Calculated properties

Compound	Symmetry	System	Theory	Remark	Result
InGaZnO$_{4}$ in a low-density amorphous state at 5.53 g/cm³	-	O atom (bonded to 3 Ga; 2.73 Å from the defect) at an O vacancy holding two H (charge +2; as one H on metal and a hydroxyl; the missing O was bonded to 1 In and 2 Ga; nearest metals Ga at 1.7 Å, In at 2.2 Å, Ga at 2.5 Å, Zn at 3.0 Å and Ga at 3.5 Å)	HSE06 on r²SCAN geometries	such values missed their lab check; a learned potential made the glass	quadrupole coupling C_Q of ¹⁷O 5.08 MHz
TiN(111), with a full layer of NH in the places of the next N	-	reaction N-H* + MoO2Cl2 → N-MoO2Cl* + HCl, 0.93 nm² cell	rev-vdW-DF2//r²SCAN+rVV10	r2SCAN+rVV10 missed its lab check on barriers	transition-state energy (relative to the separated reactants) 0.26 eV
Si$_{2}$N$_{2}$O (amorphous)	-	reaction Si-N + NH3 → Si-NH2 + H-N of one molecule with one Si-N bond, one representative 1.69 Å bond, attacked Si coordinated by 1 O and 3 N, leaving N by 3 Si at 90° and 156° to that bond	r²SCAN+rVV10	a learned potential made the glass; other bonds change too; the attacked bond doesn't fully break	zero-point correction to the reaction energy (from the free gas and the empty glass) 0.16 eV
monoclinic hafnium(IV) oxide	-	interstitial Ag atom ($\mathrm{Ag_{i}}$)	r2SCAN	-	distance from the Ag atom to its nearest neighbour, O (charge +3) 1.98 Å; distance from the Ag atom to its nearest neighbour, O (charge -1) 2.13 Å
bcc W(110) / Rh2Si-terminated MnP-type RhSi(101) junction	-	stack given from the bottom upwards, 11:3 matched surface cells, coherency strain up to 2.2%, azimuthal misorientation 4° between successive crystals' close-packed rows	PBEsol	the same calculation in r2SCAN missed its lab check; an idealized interface	work of adhesion (between the lower W and the upper RhSi) 4.20 J/m²
nitrogen-doped 2H-WS$_{2}$ (P63/mmc) at a doping level of 7.7×10²⁰ atoms/cm³ (2.08% S-site substitution)	-	bulk layered host at its undoped r2SCAN+rVV10 lattice constants, regularly spaced neutral dopants, without spin-orbit effects	r²SCAN on r²SCAN+rVV10 geometries	the same calculation in HSE06 missed its lab check	calculated change in the band gap (undoped host with as many holes in jellium) 0.009 eV; optical effective mass (undoped host with as many holes in jellium) 0.794 m_e; unscreened plasma energy (undoped host with as many holes in jellium) 1.15 eV
Ir (iridium)	Fm$\bar{3}$m	1/2[1$\bar{1}$0](110) slip	r2SCAN	-	slip vector length 2.719 Å
gas-phase reaction HfCpCl3 → HfCpCl2 + Cl	-	-	PBE0-D3(BJ)	not checked against measurements	reaction enthalpy at 298 K 483.7 kJ/mol; reaction entropy at 298 K and 1 bar 158 J/(mol K)
the gas-phase dissociative electron attachment e⁻ + Mo(O)EtCl → MoEtCl⁻ (rearranged) + O	-	-	PBE0-D3(BJ)//ωB97X-D3(BJ)	not checked against measurements; a ground state's spin is unsure	thermochemical threshold energy at 0 K 4.94 eV
rutile-phase TiO$_{2}$	-	pseudomorphic (101) film on IrO$_{2}$, P21/c phase, ideal rutile frame	PBEsol	the same calculation in PBEsol on the r2SCAN+rVV10 structure missed its lab check	optical permittivity along a 7.56; optical permittivity along b 7.29; optical permittivity along c 8.80
the reaction CCHOH* → CHC* + OH* on Ru(0001)	-	-	non-spin-polarized r²SCAN+rVV10//rev-vdW-DF2 in VASP	the same calculation in rev-vdW-DF2 missed its lab check; these minima needn't be the lowest	forward barrier from the local minimum just before the transition state 0.636 eV; reverse barrier from the local minimum just after the transition state 1.326 eV
the gas-phase ligand exchange WCl6 + SiH2Cl2 → WHCl5 + SiHCl3	-	-	ωB97X-D3(BJ)	-	reaction entropy at 298 K and 1 bar 27.9 J/(mol K); zero-point contribution to the reaction enthalpy 3.1 kJ/mol
the reaction AlCl2I* → AlCl2* + I* on Al-terminated Al3Ti(110)	-	-	optB88-vdW//rev-vdW-DF2	the same calculation in rev-vdW-DF2 missed its lab check	activation barrier from the adsorbed reactant 0.09 eV; energy of the transition state relative to the gas-phase reactant -2.09 eV
Si(100)-(2×1), with one H on each dimer atom	-	surface Si atom (bonded to H and 2 Si, and to F of the adsorbate; 0.1 Å above the adsorbate-free surface's top heavy atom; one of 2 alike) beside reacted XeF2 (split into Xe (with no bond to the surface) and 2 × F (on Si)), coverage 0.85 per nm²	r²SCAN+rVV10	other products may be lower	bond length Si-H 1.48 Å; bond length Si-Si 2.35 Å; bond length Si-F (to the adsorbate) 1.62 Å
GaSb (gallium(III) antimonide)	F$\bar{4}$3m	V_Sb at the coherent (111) twin interface, rotational twin, defect charge q = +1	r2SCAN	not checked against measurements	segregation energy (on the site nearest the fault plane, negative if bound, from the side of the polar fault on which the guest's energy is lower) -0.047 eV
polar orthorhombic (Pca21) HfO$_{2}$ with In on 6.25% of the cation sites and Nb on 6.25% of the cation sites	-	fully relaxed, one Hf$_{28}$In$_{2}$Nb$_{2}$O$_{64}$ SQS, uniform switching through the tetragonal P4_2/nmc structure	LDA	the same calculation in r2SCAN+rVV10 missed its lab check; the tetragonal structure is distorted; real films switch at far lower fields	intrinsic coercive field from the path's steepest slope (forward) 18.8 MV/cm; intrinsic coercive field from the path's steepest slope (backward) 19.4 MV/cm
oxygen vacancy in amorphous indium–zinc oxide (In:Zn atomic ratio 1:3)	-	simulation cell of 153 atoms, sample ID 3, Fermi level at the conduction band bottom, energies vs. ½O$_{2}$	DD-PBE0	a learned potential made the glass; not checked against measurements	formation energy at the most stable site (charge +2) 2.27 eV; formation energy at the most stable site (charge 0) 2.59 eV
gas-phase reaction BCl2(OiPr) → BCl(OiPr) + Cl	-	-	a collision-limit estimate on PBE0-D3(BJ)	not checked against measurements	log10 of an upper bound on the high-pressure rate constant in s⁻¹ (200 °C) -37.2; log10 of an upper bound on the high-pressure rate constant in s⁻¹ (300 °C) -27.7; log10 of an upper bound on the high-pressure rate constant in s⁻¹ (400 °C) -21.0
2H-moly disulfide	P6$_{3}$/mmc	S-site Bi ($\mathrm{Bi_{S}}$)	HSE06	spin-orbit coupling matters here, and is left out; not checked against measurements	transition level above valence band (0/-1) 0.21 eV; transition level below conduction band (0/-1) 1.24 eV
[SiO$_{2}$(OH)$_{2}$]2- + C$_{3}$H$_{4}$O$_{4}$ = [Si(C$_{3}$H$_{2}$O$_{4}$)(OH)$_{4}$]2- (aqueous)	-	ligand, in any protonation state: malonate	PBE0-D3(BJ)/SMD//B3LYP-D4 with no outer waters	not checked against measurements, and ωB97M-V/SMD's mean absolute error on binding constants is 8.1 log units	log10 of the equilibrium constant at 25 °C 21.1
H-passivated Ge(100)-2×1 with each dimer atom bonded to one H	-	reaction Ge-H* + SiMe3(NMe2) → Ge-SiMe3* + HNMe2 (SiMe3(NMe2) = (dimethylamino)trimethylsilane), surface cell area 1.28 nm²	rev-vdW-DF2//r²SCAN+rVV10	not checked against measurements	reaction energy (from the separated reactants to the adsorbed products) -0.42 eV; reaction energy (from the separated reactants to the separated products) -0.13 eV; desorption energy of the gaseous product 0.29 eV
removal of one bromine atom from an isolated CoCl$_{2}$Br molecule to leave CoCl$_{2}$	-	-	ωB97M-V//ωB97X-D3(BJ)	not checked against measurements	bond dissociation energy at 0 K 0.98 eV
bromine-doped 2H-WS$_{2}$ (P63/mmc) at a doping level of 7.7×10²⁰ atoms/cm³ (2.08% S-site substitution)	-	bulk layered host at its undoped r2SCAN+rVV10 lattice constants, regularly spaced neutral dopants, without spin-orbit effects	TASK on r²SCAN+rVV10 geometries	not checked against measurements; its carriers are neither clearly free nor bound; the conduction band edge is ill-defined	shift on doping of the fourth-lowest level into which the conduction band edge splits (majority spin) 0.043 eV; spectral weight of the fourth-lowest level into which the conduction band edge splits (majority spin) 11 %
the aqueous oxidation of the Si-Si bond of SiF3-Si(SiH3)3 (a cluster model of silicon) by H2O2	-	3 further explicit waters, etchant at 1 mol/L, multistep oxidation	PBE0-D3(BJ)/SMD//B3LYP-D4	this method missed its lab check	Gibbs energy of the reactant complex relative to the separated reactants (25 °C) 33.9 kJ/mol; Gibbs energy of the first transition state relative to the separated reactants (Si-O forms and H transfer, 25 °C) 31.6 kJ/mol; Gibbs energy of the intermediate relative to the separated reactants (adduct, 25 °C) 26.8 kJ/mol; Gibbs energy of the second transition state relative to the separated reactants (Si-O forms, Si-Si breaks, O-O breaks and H transfer, 25 °C) 42.2 kJ/mol; Gibbs energy of the product complex relative to the separated reactants (25 °C) -469.9 kJ/mol
substitutional magnesium (Mg_Zn) near the interface in an amorphous Al$_{2}$O$_{3}$-on-InGaZn$_{4}$O$_{7}$ stack, both layers amorphous	-	z = 2.4 Å into amorphous InGaZn$_{4}$O$_{7}$, with z = 0 at interface 1	r2SCAN	one site in one model; shallow levels aren't counted	stable charge across the gap of amorphous InGaZn4O7 0.00 e
Hf(NH$_{2}$)Br* → Hf(HBr)(NH)* on Hf/N-terminated HfN(100)	-	-	optB88-vdW//rev-vdW-DF2	this method puts whole depositions too far uphill; the program warned about an electronic state; a pose with a barely broken bond is lower	reaction energy (each species adsorbed separately) 2.88 eV
amorphous Si$_{3}$N$_{4}$ with surface densities of 4.3 NH$_{2}$ and 4.3 NH per nm²	-	reaction N-H* + MoCl5 → N-MoCl4* + HCl at a full inhibitor layer of trichloro(propyl)silane (bound by Si(nPr)Cl3 + H* → SiC3H7Cl2* + HCl; 2.6 per nm²), less one molecule per cell,, surface cell area 1.16 nm²	r²SCAN+rVV10	not checked against measurements; from a constrained structure, not a true saddle; its edge-sharing tetrahedra may be unusually reactive; one patch of a glass that a learned potential made; the slab has a lower form	transition-state energy (relative to the separated reactants) 0.40 eV; activation barrier (from the adsorbed state) 1.15 eV; shift of the transition-state energy by the inhibitor (inhibited less uninhibited surface, each at its best site) 1.39 eV
model ruthenium native oxide, disordered RuO$_{2}$ on Ru(0001), OH density 3.8 per nm²	-	reaction Ru(EtCp)2 → C14H17Ru* + H* (by C-H scission, on the surface's metal atoms; Ru(EtCp)2 = bis(ethylcyclopentadienyl)ruthenium) at a full inhibitor layer of (dimethylamino)trimethylsilane (bound by SiMe3(NMe2) + H* → SiC3H9* + C2H7N; 2.5 per nm²), less one molecule per cell,, 1.57 nm² slab cell, gas phase at 10 Pa	transition-state theory on optB88-vdW//r²SCAN+rVV10	not checked against measurements; from a constrained structure, not a true saddle; its electronic state is in doubt; one patch of a glass that a learned potential made; with estimated vibrations	Arrhenius activation energy of the reaction from the adsorbed state (250 °C) 0.81 eV; log10 of the rate constant of the reaction from the adsorbed state in s⁻¹ (250 °C) 4.8; log10 of the forward rate per site in s⁻¹, ignoring the reverse reaction (250 °C) 0.1
α-quartz germanium(IV) oxide	P3$_{1}$21	Ge-site In ($\mathrm{In_{Ge}}$)	r²SCAN with HSE06 band edges + a polaron self-interaction correction	the host's gap may be too narrow; the carriers probably lie mostly on the host's atoms; this method missed its lab check	transition level above valence band (0/-1) 2.34 eV; transition level below conduction band (0/-1) 3.14 eV
wurtzite Al$_{0.67}$Sc$_{0.33}$N with 4.17% Hf on the cation sublattice and 4.17% C on the anion sublattice	-	zero pressure, one Al$_{30}$Sc$_{16}$Hf$_{2}$C$_{2}$N$_{46}$ SQS	r2SCAN	-	static permittivity perpendicular to c (at fixed strain) 9.89; static permittivity along c (at fixed strain) 14.90
InAs:Be (F-43m, N_Be = 5.6×10²⁰ cm⁻³, 3.12% of In sites)	-	periodically repeated neutral impurity, at the pure host's r2SCAN+rVV10 lattice constants, SOC not included	HSE06 on r²SCAN geometries	not checked against measurements	shift of the valence band edge on doping (aligned at the host's cores) 0.049 eV; spectral weight kept by the valence band edge 98 %; share of the valence band edge on Be 0.3 %; shift of the conduction band edge on doping (aligned at the host's cores) 0.064 eV; spectral weight kept by the conduction band edge 100 %; share of the conduction band edge on Be 1.1 %
one added water molecule (whole or as two hydroxyls) in amorphous In-Zn oxide (In:Zn = 5:1)	-	at a site beside a void where it rests at charge 0 as two hydroxyls, with O bonded to In at 2.17 Å, In at 2.30 Å, In at 2.34 Å, and O bonded to In at 2.17 Å, In at 2.32 Å, In at 2.58 Å, Fermi level at the conduction band minimum, against water vapour	HSE06 (relaxed in HSE06)	a learned potential made the glass; not checked against measurements, and a related check on crystals missed; without dispersion; one site in one model	formation energy (charge 0) -0.95 eV